formula & symmetry & theory & remark & energy relative to the Cm structure [meV/atom] \\
\hline
ordered Mg0.5Zn0.5O & P3m1, trigonal & rigid-ion Morse (force field) & - & 0.410 \\
ordered ZnS0.5Se0.5 & R3m, rhombohedral & Stillinger-Weber (force field) & - & 1.43 \\
CuZr & Pm-3m & DFT (LDA) & doubtful: it includes the strain energy of another functional's geometry & 28.88 \\
AlSb & Cmcm, orthorhombic & DFT-HSE06 & doubtful: it includes the strain energy of another functional's geometry & -157.8 \\